First-principles data

Compound & Case & Method & Remark & Segregation energy from the same defect in bulk WSi2 (negative if bound) [eV] \\
\hline
diffusion of the interstitial H along the coincidence interface of tetragonal WSi2(110) with Ta-terminated WC-type TaN(0001) & matched at 4:9 surface cells, rotated by 0.2°, TaN strained by 3.1% and 2.3% & RPBE & the same calculation in r2SCAN missed its lab check; an idealized interface & -1.35 \\
diffusion of the pair of substitutional B and a vacancy on Si sites along the (112)[1-10] symmetric tilt grain boundary in C11b WSi2 & - & r2SCAN meta-GGA & not checked against measurements & -3.12 \\